Formula	Space group	Case	Method	Result
NbIrB<sub>3</sub>	Cmcm	(001) surface plane, 9.5 Å thick	PET-MAD-S 1.6 (machine-learned potential)	surface energy 2.44 J/m2
BaN3Br	P21/m	-	r²SCAN	mean electron mass 0.96 m_e